r2SCAN+rVV10 predicts that ordered PbSe₀.₂₅S₀.₇₅ [R3̄m, No. 166] has a mean net atomic charge of Pb from Bader analysis of 1.03 e, a mean net atomic charge of Se from Bader analysis of -0.95 e and a mean net atomic charge of S from Bader analysis of -1.06 e.

r2SCAN+rVV10 shifted to the HSE06 gap predicts that Cs₃CeNd₂S₆ [C2/m, No. 12] has a long-wavelength refractive index of 2.02, an optical permittivity ε_opt of 4.07, a real refractive index (589 nm) of 2.07, a long-wavelength Δn of 0.063, an optical birefringence at 589 nm of 0.074 and a constringence of 25.

r2SCAN+U+rVV10 gives ordered TiIBr₀.₅Cl₀.₅ [Pmn2₁, No. 31] a valence-band density-of-states effective mass of 18 m0, a NV (300 K) of 1.9e+21 cm^-3 and a VB1–VB2 splitting in the spin channel of the VBM of 0.00 eV.

DFT (r2SCAN) predicts that BaZn₃F₉ [P6/mmm, No. 191] has a real permittivity ε′ at 633 nm of 1.0 and an imaginary permittivity ε″ at 633 nm of 0.09.